Task: estimate the r2SCAN+rVV10 result for the reaction [C2H3O2]* + HfCl4 → Cl* + [C2H3O2]HfCl3* at a full inhibitor layer of acetic acid (bound by AcOH → C2H3O2* + ½ H2; 7.6 per nm²), less one molecule per cell, on bare (0001) face of ruthenium (supercell area of 1.57 nm²) (remark: not checked against measurements).
Answer: ΔEr for forming the adsorbed products from the non-interacting reactants -1.84 eV

Task: estimate the r2SCAN+rVV10//rev-vdW-DF2 result for the reaction MoF* → Mo* + F* on Mo(110) precovered with 10.7 F per nm² (1.12 nm² cell) (remark: this method puts whole depositions too far uphill; the layer rearranges into a higher form than its reference, and a lower one may exist; the layer has a lower arrangement that the search missed).
Answer: reaction energy at infinite separation of the adsorbed species 0.22 eV